Simulation summary

Task: estimate the r2SCAN+rVV10 result for the trigonal ordered K0.5Li0.5ZnAs (0001) surface (P-3m1, No. 164).
Answer: γ_surf 0.49 J/m²

Q: What does r2SCAN+rVV10 give for the tetragonal Ba6SrBi3F8 (101) surface (P4/mmm, No. 123)?
A: The γ_surf is 0.67 J/m².